DFT results

compound, space group, system, functional, remark, result, observed
Ge6 Ni1 Tm2, Cmce, -, DFT-r2SCAN, -, density 8.37 g/cm³; energy above competing phases -27 meV/atom; states at Fermi level 0.20 per eV per atom, -
Dy2O3, P-3m1, -, DD-r²SCANH, 4f levels left out, excess of the least direct gap over the band gap by DD-r2SCANH 0.31 eV, -
Al3 Ga1 Zn2, P6_3/mmc, -, optB86b-vdW, -, density 4.82 g/cm³; energy above competing phases 20 meV/atom; states at Fermi level 0.32 per eV per atom, -
Ge1 S1 Se1, P2_1/c, -, DFT-r2SCAN, -, density 3.34 g/cm³; energy above competing phases 3 meV/atom, Ge1 S1 Se1 (β): density 3.6 g/cm³ (after shock compression)
Lu1 Te1, P6_3/mmc, -, r²SCAN+rVV10, -, bulk modulus 72 GPa, -
Ho1 Sc1 Zn1 (201) surface, Pnma, -, DFT-PBEsol, -, surface energy 1.32 J/m2, -
Cl1 K2 Na1 Se2 Te1, Amm2, -, a fit to the RPA's screening (on r²SCAN's bands), -, inverse range of the screening 1.15 Å⁻¹, -
Mo3 O12 Y2, R-3c, -, DFT-r2SCAN, -, bulk modulus 45 GPa, -
Ba1 Ca1 Mg1 N4 W1, Pca2_1, -, DFT-r2SCAN, -, volume 16.0 Å³/atom, -
Nb3 O6 Ti1, R-3, -, "Meep, on r²SCAN with the gap of HSE06", -, wire-grid extinction ratio at 365 nm 20.1 dB; wire-grid transmittance at 365 nm 70 %, -
Be2GeN2, Cmc21, temperature: 300, "Boltzmann equation in PET-MAD, on a structure that the potential relaxed and DFT didn't", -, "mean lattice thermal conductivity at 300 K by the Boltzmann equation in a learned potential 51.54 W/(m K); lattice thermal conductivity in its best direction at 300 K by the Boltzmann equation in a learned potential 81.46 W/(m K); lattice thermal conductivity in its worst direction at 300 K by the Boltzmann equation in a learned potential 28.12 W/(m K); ratio of the best direction's lattice thermal conductivity to the worst's at 300 K by the Boltzmann equation in a learned potential 2.90; mean lattice thermal conductivity with one isotope of each element at 300 K by the Boltzmann equation in a learned potential 57.24 W/(m K); mean width of the phonons, as a share of their frequency, at 300 K by the Boltzmann equation in a learned potential 0.40 %", -
Ca3BSb, Pm-3m, -, DFT-r2SCAN, -, bulk modulus 40 GPa, -
O4 P1 Tl3 (25-70) surface, P6_3, -, DFT-r2SCAN, -, surface energy 0.18 J/m2, -
KMgAlAs2, Cccm, -, Boltzmann equation in r²SCAN, -, "share of the lattice thermal conductivity that is tunnelling between modes at 300 K by the Boltzmann equation in r2SCAN 5.65 %; ratio of the lattice thermal conductivity in r2SCAN at 300 K in the best direction to that in the worst 5.1; lattice thermal conductivity in r2SCAN at 300 K in the worst direction 0.76 W/(m K); mean width of the phonons, as a share of their frequency, in r2SCAN at 300 K 2.4 %; mean lattice thermal conductivity at 300 K by the Boltzmann equation in r2SCAN 2.57 W/(m K)", -
Ag1 In5, P4/mmm, -, DFT-r2SCAN, -, volume 24.3 Å³/atom, -
Ho1 Tm1, P4/mmm, -, DFT-r2SCAN, -, volume 30.6 Å³/atom, -